Simulation summary

Task: estimate the revPBE result for Sb3AsS3 (space group R3m) (on the lattice of Tl3AsS3).
Answer: calculated E_gap 0.80 eV

Q: What does PET-MAD-S 1.6 (machine-learned potential) give for orthorhombic InVO2S2 (space group #65) (remark: without LO-TO splitting)?
A: The highest-frequency Γ mode without LO–TO splitting is 649 cm^-1.

Q: What does PET-OMAD-S+D3(BJ) (machine-learned potential) give for orthorhombic W2S3Se (space group #26)?
A: The energy relative to the ordered Pmn21 structure is -1.132 meV per atom.

Q: What does MACE-MPA-0 (machine-learned potential) give for tetragonal PtCu3As2 (space group #115)?
A: The lowest q = 0 optical phonon frequency ν_opt (minus sign if imaginary) is 41.28 cm^-1.